formula, space group, system, functional, result, measured
Zr2CN, Pmmn, -, DFT-PBEsol, ΔHf -1.5 eV atom⁻¹, -
HfTi3C2N2, Pmm2, uniaxial [010] strain of -3%, PET-OMAD-S (machine-learned potential), atomic volume 10 Å³ per atom, -
Ge3Si13, Pm, -0.75% biaxial strain in the (001) plane, DFT-PBE, computed Eg^dir 0.615 eV, -
lonsdaleite (C), P63/mmc, (0001) in-plane biaxial strain of -0.8%, PBE0@PBE, computed Eg^dir 7.101 eV, unstrained C (diamond): smallest direct gap 7.3 eV (E0' transition)
NbWSe4, P-6m2, (0001) in-plane biaxial strain of -3.6%, DFT-r2SCAN, DOS within ~0.2 eV of EF 0.470 states/eV per atom, -
Au2Ag7Sn3, Amm2, -, DFT-PBEsol, ΔHf 0.0 eV atom⁻¹, -
AuGaTe2, R-3m, at a pressure of 1 GPa, DFT-PBE, volume change -1.568 %, -
Hf2ZrVO8, Cmmm, -3.6% biaxial strain in the (001) plane, DFT-PBEsol, DOS within ~0.4 eV of EF 0.291 states/eV per atom; spin polarization near the Fermi level 96.45 %; largest single-site spin moment (m_max) 0.970 μ_B; E(ε) − E(0) 35.64 meV/atom; mean biaxial stress (tension positive) -13.64 GPa, -